DFT results

## lead metastannate(110) (Cmcm), 6.2 Å thick film
GGA-PBEsol results
E$_{vac}$ − E$_{CBM}$: 3.90 eV

## Sb4 Se1 Te5, 2D form
HSE06@PBE results
remark: doubtful
E$_{vac}$ − E$_{CBM}$: 3.93 eV